First-principles data

| Crystal | Space group | Case | Theory | Remark | Result |
|---|---|---|---|---|---|
| PtSTe/WSe$_{2}$ van der Waals heterostructure | - | - | r²SCAN+rVV10 with HSE06 band edges | this method failed a lab check: barrier for holes | band offset VBM(WSe$_{2}$) − VBM(PtSTe) -0.250 eV |
| Tm (0001) on SrS (100) | - | - | r²SCAN+rVV10 | - | shortest interatomic distance across the interface 2.74 angstrom; dipole-induced potential shift at the interface 1.39 eV |
| P-31m Ta2N(10-10) on P42/nmc ZrO2(001) | - | - | r²SCAN+rVV10 with HSE06 band edges | this method failed a lab check: a barrier's change between two metals on one substrate | Schottky barrier to the conduction band 1.44 eV; Schottky barrier to the valence band 4.25 eV |
| SnS$_{2}$/WSSe van der Waals heterostructure | - | - | r²SCAN+rVV10 with HSE06 band edges | this method failed a lab check: barrier for holes | band offset VBM(WSSe) − VBM(SnS$_{2}$) 2.11 eV |
| Ni$_{3}$C (01$\bar{1}$2) on MgSb$_{2}$O$_{6}$ (101) | - | - | r²SCAN+rVV10 | this method failed a lab check: work of separation | work of separation per unit area 2.01 J m⁻² |
| tetragonal GeO$_{2}$ (110) on AgCoO$_{2}$ (10$\bar{1}$0) | - | - | r²SCAN+rVV10 | - | work of separation per unit area 0.484 J m⁻²; shortest interatomic distance across the interface 2.54 angstrom; dipole-induced potential shift at the interface 0.466 eV |
| I4/mcm Mo2B(101) on P63mc AlN(11-20) | - | - | r²SCAN+rVV10 | this method failed a lab check: work of separation | work of separation per unit area 2.43 J m⁻² |
| Ir$_{5}$BeZn$_{2}$GaAl | P4mm | - | DFT (r2SCAN) | - | mass density 15.26 g/cm³; energy relative to competing phases 26 meV atom⁻¹; crystal binding energy relative to isolated atoms 5.40 eV/atom; Fermi-level density of states 0.29 per eV per atom |
| InAs0.875Sb0.125/AlSb on GaSb(001) | - | - | HSE06+SOC | - | band offset CBM(AlSb) − CBM(InAs$_{0.875}$Sb$_{0.125}$) 1.38 eV; band offset VBM(InAs$_{0.875}$Sb$_{0.125}$) − VBM(AlSb) -0.0561 eV; calculated band gap of InAs$_{0.875}$Sb$_{0.125}$ 0.135 eV; calculated band gap of AlSb 1.46 eV |
| Ta2Ni3Be | P63/mmc | - | DFT (r2SCAN) | the magnetic order is undecided | magnetic moment per atom 0.2 Bohr magnetons per atom |
| Fm-3m Au(111) on I-42d CuAlTe2(110), fit 2 | - | - | r²SCAN+rVV10 with HSE06 band edges | this method failed a lab check: a barrier's change between two metals on one substrate | Schottky barrier to the conduction band 1.41 eV; Schottky barrier to the valence band 0.703 eV |
| Nb$_{2}$PS | Pmm2 | partner: Al(001), face: (0 1 1) | DFT (r2SCAN) | - | W$_{adh}$ with Al(001) (DFT, r²SCAN) 3.21 J m⁻² |
| FePd (001)/hexagonal GaN (11$\bar{2}$0) | - | - | r²SCAN+rVV10 with HSE06 band edges | this method failed a lab check: a barrier's change between two metals on one substrate | Schottky barrier to the conduction band 0.844 eV; Schottky barrier to the valence band 2.36 eV |
| F-43m ZnS(110) on R-3m CaCN2(01-12), fit 2 | - | - | r²SCAN+rVV10 | - | work of separation per unit area 0.498 J m⁻²; shortest interatomic distance across the interface 2.11 angstrom; dipole-induced potential shift at the interface 1.46 eV |
| TiSi$_{2}$ (021) (Cmcm)/AlSb (110) | - | - | r²SCAN+rVV10 with HSE06 band edges | this method failed a lab check: a barrier's change between two metals on one substrate | Schottky barrier to the conduction band 0.742 eV; Schottky barrier to the valence band 0.812 eV |
| TeO$_{2}$ (101) deposited on SrSi$_{6}$N$_{8}$ (100) | - | - | r²SCAN+rVV10 with HSE06 band edges | - | band offset VBM(TeO$_{2}$) − VBM(SrSi$_{6}$N$_{8}$) 0.0372 eV; band offset CBM(TeO$_{2}$) − CBM(SrSi$_{6}$N$_{8}$) -0.279 eV |